Calculated properties

1. gas-phase dissociation Mo(CO)4(CNMe) → Mo(CO)3(CNMe) + CO, CNMe: methyl isocyanide: PBE0-D3(BJ)//ωB97X-D3(BJ) (remark: not checked against measurements) BDE(0 K) 1.70 eV
2. gas-phase dissociation GeMe2(NH2) → GeMe(NH2) + CH3: ωB97M-V//ωB97X-D3(BJ) (remark: not checked against measurements) BDE(0 K) 1.44 eV
3. ZrO + I channel of gas-phase ZrOI dissociation: ωB97M-V//ωB97X-D3(BJ) (remark: not checked against measurements; a ground state's spin is unsure; spin-contaminated) BDE(0 K) 3.30 eV
4. the gas-phase dissociation Ir(CO)(PMe3) → Ir(CO) + PMe3: ωB97M-V//ωB97X-D3(BJ) (remark: not checked against measurements) BDE(0 K) 2.30 eV
5. gas-phase dissociation LaCp2 → LaCp + Cp: r²SCAN-D4//ωB97X-D3(BJ) (remark: not checked against measurements; a ground state's spin is unsure) BDE(0 K) 4.06 eV
6. the gas-phase dissociation GaF(OH) → Ga(OH) + F: r²SCAN-D4//ωB97X-D3(BJ) (remark: not checked against measurements) BDE(0 K) 3.40 eV
7. the gas-phase dissociation SiHF2Cl → SiHF2 + Cl: ωB97M-V//ωB97X-D3(BJ) (remark: not checked against measurements) BDE(0 K) 5.07 eV
8. gas-phase dissociation RuCpCl(CO)2 → RuCl(CO)2 + Cp: PBE0-D3(BJ)//ωB97X-D3(BJ) (remark: not checked against measurements) BDE(0 K) 3.33 eV
9. the gas-phase dissociation Me2CO → CH3C(O)CH2 + H, parent molecule: acetone: B2GP-PLYP-D3(BJ)//ωB97X-D3(BJ) (remark: not checked against measurements) BDE(0 K) 4.04 eV
10. the gas-phase dissociation MeCN → CN + CH3, parent molecule: acetonitrile: B2GP-PLYP-D3(BJ)//ωB97X-D3(BJ) (remark: not checked against measurements) BDE(0 K) 5.38 eV
11. POF2 + F channel of gas-phase POF3 dissociation: CCSD(T)//ωB97X-D3(BJ) (remark: not checked against measurements) BDE(0 K) 6.13 eV
12. gas-phase dissociation AlF3(thf) → AlF3 + THF, thf: tetrahydrofuran: PBE0-D3(BJ)//ωB97X-D3(BJ) (remark: not checked against measurements) BDE(0 K) 1.63 eV